BMe3 adsorbed on bare TiN(100), intact molecule, surface coverage 0.86 nm^-2 / r2SCAN+rVV10 (remark: this method missed its lab check) / adsorption energy E_ads (negative = exothermic): -1.04 eV
a-InGaZnO4, Ga atom (bonded to 4 O; 3.43 Å from the defect) at interstitial H (charge -1; as a hydroxyl; nearest metals Zn at 2.2 Å, Zn at 2.4 Å, In at 2.8 Å, Ga at 2.9 Å and Zn at 3.1 Å) / HSE06 on r2SCAN geometries (remark: such values missed their lab check; a learned potential made the glass; metals trap two of the electrons, and in HSE06 such forms are almost never as stable as charge +1; includes a lasting rearrangement of the glass) / ⁷¹Ga quadrupole coupling constant (C_Q): -14.3 MHz
isolated neutral Au–Hg atom pair, ΔE = E_pair − ΣE_atom, lowest electronic state identified / scalar-relativistic ωB97M-V (remark: not checked against measurements) / interaction potential at an internuclear distance of 1 Å: 379.8 eV / interaction potential at an internuclear distance of 1.1 Å: 245.5 eV / interaction potential at an internuclear distance of 1.2 Å: 160.6 eV / interaction potential at an internuclear distance of 1.3 Å: 105.5 eV / interaction potential at an internuclear distance of 1.4 Å: 69.76 eV / interaction potential at an internuclear distance of 1.5 Å: 45.93 eV
gas-phase reaction IrCp(cod) → IrCp + cod, cod: 1,5-cyclooctadiene / ωB97M(2)//PBE0-D3(BJ) (remark: not checked against measurements) / bond dissociation enthalpy at 298 K: 535.3 kJ mol⁻¹
decomposition of chemisorbed or physisorbed SiHF2 to surface-bound SiF2 and H on Co/Si-terminated CoSi(100) / optB88-vdW//rev-vdW-DF2 (remark: the same calculation in rev-vdW-DF2 missed its lab check; a stray imaginary mode, so a lower structure may lie near; no saddle was found on the path) / energy barrier of the proposed pathway from the adsorbed reactant: 0.18 eV
In-Zn-O in the amorphous phase (In:Zn at. ratio 1:3), O atom (neighbours Zn at 1.94 Å (which has 4 O), Zn at 2.00 Å (4 O), In at 2.12 Å (6 O), In at 2.15 Å (6 O)), sample 4, generated by quenching, no defect introduced, smeared by 1 eV, energy axis anchored to the peak position measured for ZnO / r2SCAN with half a core hole (remark: such values missed their lab check; a learned potential made the glass) / E_onset (O K-edge, σ = 0.25 Mb): 532.26 eV / spectral centroid E_c of the oxygen K-edge absorption in the range 528 to 548 eV: 538.79 eV / X-ray absorption peak energy E_p (O K edge, 1st of 2 peaks): 534.4 eV / O K-edge XAS peak position (peak 2 of 2): 538.6 eV
ferroelectric Pca2_1 Hf0.5Zr0.5O2(001) film sandwiched between C-terminated TiC(111) electrodes under short-circuit conditions, 8 cation planes thick, ordered alloy, rock-salt TiC strained to fit the film, single domain, polarization counted from cubic fluorite / PBEsol on r2SCAN+rVV10 geometries (remark: the same calculation in r2SCAN+rVV10 missed its lab check; an electrode reconstructed; an interface reacted; includes any change in the interface's bonding) / n-type SBH difference between polarization states (away from minus toward the electrode): -0.21 eV
monoclinic HfO2 [P21/c], Sn on Hf's site next to interstitial F, charge -3 / r²SCAN / Bader charge on a single O atom at 3.0 Å from the defect centre: -1.35 e / Bader charge on a single Hf atom at 3.2 Å from the defect centre: 2.66 e / ⟨q_Bader⟩ over 2 O atoms at 3.3 Å from the defect centre: -1.33 e / Bader charge on a single O atom at 3.4 Å from the defect centre: -1.32 e / Bader charge on a single O atom at 3.6 Å from the defect centre: -1.35 e / Bader charge on a single O atom at 3.7 Å from the defect centre: -1.35 e
clean (100) surface of silicon with p(2×2) ordering of buckled dimers, Zr atom (in Cl2Zr; bonded to 2 Cl, and to 3 Si of the surface) of reacted ZrCl4 (split into Cl2Zr (on Si) and 2 × Cl (on Si)), 0.85 nm⁻² coverage / PBEsol ΔSCF on r2SCAN+rVV10 geometries (remark: its lab check passed, but had no case like this; its calibration, in a metal, may not carry over; other products may be lower; less sure, as electrons probably drifted into a level that the hole pulls down; less sure for a transition metal in a compound) / BE(Zr 3d5/2) relative to E_vac of the surface prior to adsorption (single-line experimental calibration): 185.38 eV
beta-silicon nitride, substitutional platinum impurity at the silicon site, charge -3, spin 1/2, about C1 symmetry, nucleus: N with 3 Si at 1.72 to 1.77 Å, 3.13 Å from the atom with the most spin / HSE / p-orbital spin population in the atom's PAW sphere: 0.018 electrons
gas-phase silylation reaction Al(CH3)3 + SiH2Cl2 → Al(SiHCl2)(CH3)2 + CH4 / transition-state theory with Eckart tunneling on ωB97M-V//ωB97X-D3(BJ) (remark: not checked against measurements) / log10 of the high-pressure-limit rate constant (cm³ molecule⁻¹ s⁻¹) at 100 °C: -32.3 / log10 of the high-pressure-limit rate constant (cm³ molecule⁻¹ s⁻¹) at 200 °C: -28.6 / log10 of the high-pressure-limit rate constant (cm³ molecule⁻¹ s⁻¹) at 300 °C: -26.1 / log10 of the high-pressure-limit rate constant (cm³ molecule⁻¹ s⁻¹) at 400 °C: -24.3
1H-MoS2 monolayer, free-standing, with two side-by-side S vacancies in the upper S plane and one Sr atom / RPBE on r2SCAN+rVV10 geometries (remark: the same calculation in r2SCAN+rVV10 missed its lab check) / E_sheet + E_free atom − E_sheet+atom at the most stable site: 3.24 eV / ΔE_TS for atom permeation, referenced to the gas-phase atom: 4.86 eV / lowest-energy-site energy with respect to an adatom on the pristine monolayer: -2.69 eV / energy change from an adatom on the pristine sheet to the transition state for crossing the sheet: 5.40 eV